First-principles data

Task: estimate the r2SCAN+rVV10 result for TiNiF₈ (#113).
Answer: volume 11.4 Å³/atom

Task: estimate the r2SCAN+rVV10 result for GaAc₂N₃ (#36).
Answer: volume 17.6 Å³/atom